DFT (LDA) predicts that 1T-HfSe2 (P-3m1) (+1.6% uniaxial strain along [1-100]) has a V/N of 23.4 Å3/atom.
mBEEF predicts that Ni2SnO4 (Fd-3m) (remark: not the ground state) has a me* of 0.33 mₑ.
DFT (LDA) predicts that BeCa2O3 (Imm2) has a mean clamped-ion dielectric constant of 4.040 and an orientationally averaged refractive index in the long-wavelength limit of 2.010.
BEEF-vdW predicts that AuCuLa2 (Fm-3m) has a density of states within about 0.2 eV of the Fermi energy of 0.999 states/eV per atom, a mean carrier speed at the Fermi energy of 3.475 10⁵ m/s, a polycrystalline shear modulus in the Voigt-Reuss-Hill approximation of 18.35 GPa, an E_Hill of 49.73 GPa, an elastic stiffness constant C11 of 77.93 GPa and an elastic stiffness constant C12 of 46.67 GPa.
DFT-r2SCAN gives N2Sc2Ti (Immm) a density of states within about 0.2 eV of the Fermi energy of 0.583 states/eV per atom, an orientationally averaged unscreened plasma frequency of 3.984 eV and an orientationally averaged ρλ figure of merit of 12.42 10⁻¹⁶ Ω m².
HISS+SOC gives STe2Zn3 (Imm2) a calculated minimum direct band gap of 2.279 eV.
MS1 predicts that CaPbS2 (C2/m) has a V/N of 25.4 Å3/atom.
AM05 predicts that CuPdSi2 (P4/mmm) (remark: doubtful) has a mean carrier speed at the Fermi energy of 8.015 10⁵ m/s.